Task: estimate the HSE06+D3 result for Cu₂HgSnSe₂S₂ [C2].
Answer: V/N 22 Å³/atom

Task: estimate the hybrid DFT (HSE06) result for CaFe2O4-type BaGd₂O₄.
Answer: V/N 16 Å³/atom